Simulation summary

crystal & case & functional & remark & Bader charge of the reacting Ti atom at the transition state [e] & Bader charge of the reacting Ru atom at the transition state [e] & Bader charge of the reacting C atom at the transition state [e] \\
\hline
bare TiN(100) slab & reaction RuCpEt(CO)2 → Ru(C5H5)(CO)2* + Et* (RuCpEt(CO)2 = dicarbonyl(cyclopentadienyl)(ethyl)ruthenium) at a full inhibitor layer of bis(dimethylamino)dimethylsilane (bound by SiMe2(NMe2)2 → SiC4H12N* + C2H6N*; 1.1 per nm²), lateral cell area: 1.78 nm² & r2SCAN+rVV10 & its electronic state is in doubt; other bonds change too; the inhibitors move aside, over an unknown barrier & 1.85 & 0.69 & -0.22 \\